ordered In$_{0.5}$Ga$_{0.5}$S [#164], +1.5% biaxial strain in the (0001) plane by PBE+D3 => volume 24.8 Å³/atom
BaPbTiSnO$_{6}$ [#119] by PBE => lattice constant a 5.758 Å, lattice constant c 8.143 Å, density 7.467 g/cm³, mean distance to the nearest neighbour 2.176 Å
In$_{2}$AlP$_{2}$As [#8] by LDA => volume 24.1 Å³/atom
ordered Sn$_{2.5}$Ge$_{0.5}$C$_{2}$ [#160] by MACE-MPA-0 (machine-learned potential) => volume 18.4 Å³/atom